Simulation summary

With r2SCAN, we obtain for the V_Ti–I complex in cubic titanium carbide TiC (#225) (nearest neighbors of I: 6 C) a vibrational energy ħω of I in the fixed host (lowest of three modes) of 19 meV, a vibrational energy ħω of I in the fixed host (middle of three modes) of 19 meV and a vibrational energy ħω of I in the fixed host (highest of three modes) of 19 meV.